DFT results

Within LDA on r²SCAN+rVV10 geometries, a freestanding (100)-oriented monoclinic ZrO₂ (P21/c) thin film with a thickness of 4 cation layers (without adsorbed species) (remark: not checked against measurements) is found to have a surface formation energy (mean of both faces) of 1.8 J m⁻², a relative energy ΔE referenced to monoclinic P21/c bulk of 782.6 meV per cation and a magnitude of the vacuum-level offset between the two faces of 0.02 eV.